DFT results

[r2SCAN+rVV10] B4As3P (P6_3mc): shear modulus μ = 147 GPa, Young's modulus = 333 GPa
[r2SCAN+rVV10] K13Sc24S40 (R-3m): shear modulus μ = 33 GPa, Young's modulus = 83 GPa
[r2SCAN] LiAlSi2As4 (P-42c): shear modulus μ = 38 GPa, Young's modulus = 96 GPa
[r2SCAN+D4] NbVO2(AsO4)2 (P4/n): shear modulus μ = 48 GPa, Young's modulus = 111 GPa